* Zn₅Ga (No. 187), under uniaxial strain of -3% in the [11̄00] direction: WC uniaxial stress σ (positive in tension) -4.116 GPa
* BiSbTe₃, nanosheet, both in-plane lattice constants changed by +1.5%: GGA-PBEsol conduction band minimum below the vacuum level 4.59 eV